Calculated properties

Q: What does hybrid DFT (HSE06) give for La$_3$Mo$_2$O$_{10}$ in No. 1?
A: The ion-clamped dielectric constant is 4.40, the refractive index n is 2.10, the refractive index anisotropy (Δn) is 0.109, the reflectivity below the band gap is 0.126 and the electronic polarizability volume is 27.3 Å³ per formula unit.